Computed values

Task: estimate the r²SCAN+rVV10 result for a shorted capacitor of wurtzite Al0.75Y0.25N (0001) between Zr(0001) electrodes (8 cation planes thick, ordered alloy with zigzag chains of the rarer cation, hcp Zr strained to fit the film, single domain, at the interface that the polarization points away from) (remark: not checked against measurements; an interface reacted).
Answer: areal number density of film Y to electrode Zr contacts 10.7 per nm², minimum distance between Y in the film and Zr in the electrode 3.05 Å and average Y(film)–Zr(electrode) contact distance 3.41 Å